- Ga1 Ge3 P1 S6 [R3m]: HSEsol formation energy per atom -0.37 eV per atom
- ErCo2B2C [I4/mmm]: r²SCAN formation energy per atom -0.45 eV per atom
- tetraphosphorus hexasulfide [P2_1/c]: r2SCAN+rVV10 formation energy per atom -0.20 eV per atom [measured: P2S3 (phase not stated): formation enthalpy -19.2 kcal/mol (298 K)]
- H4 Sc1 Ti1 [P4/mmm]: r2SCAN+rVV10 formation energy per atom -0.68 eV per atom
- NaSrBi [P-62m]: r²SCAN formation energy per atom -0.92 eV per atom
- vanadium dioxide fluoride [Cmcm]: r2SCAN+rVV10 formation energy per atom -2.63 eV per atom
- Ba2 P8 Y9 [P-3m1]: r2SCAN+rVV10 formation energy per atom -1.56 eV per atom
- B2 C1 Mg1 [Amm2]: r²SCAN formation energy per atom -0.07 eV per atom